DFT results

| formula | symmetry | case | functional | result |
|---|---|---|---|---|
| YbAuSb(10-10) surface | No. 186 | 12.1 Å film | r²SCAN | mean NN distance 2.846 angstrom; slab thickness d between the centres of the outermost atoms 10.98 angstrom; min. internuclear distance 2.709 angstrom |
| MgMn2O8 | No. 164 | isolated sheet, 3 layers | r2SCAN+D3(BJ) | mean NN distance 1.628 angstrom; thickness excluding van der Waals radii 18.02 angstrom; avg. interlayer spacing 5.737 angstrom |
| CdSe(100) surface | No. 59 | 4.3 Å film | HSE06 | mean NN distance 2.589 angstrom; slab thickness d between the centres of the outermost atoms 2.598 angstrom; min. internuclear distance 2.585 angstrom |
| Sc2AsSe | - | (11-20)-oriented film, about 10 Å thick ({110} on the underlying cubic axes), with Lu for the outermost Sc | GGA-PBEsol | mean NN distance 2.670 angstrom; thickness excluding van der Waals radii 8.056 angstrom; nearest-neighbour distance from a substitution site to the rest of the slab 2.634 angstrom |